DFT results

rhombohedral nickel carbide, Re atom occupying a Ni lattice site, site fraction 1/24 / MS-B86bl (remark: doubtful: it includes the strain energy of another functional's geometry) / substitution energy E_sub: 0.70 eV
Ti2Ag [I4/mmm], Na substituting for Ti, 1 in 18 / vdW-DF-cx (remark: doubtful: it includes the strain energy of another functional's geometry) / substitution energy E_sub: 2.41 eV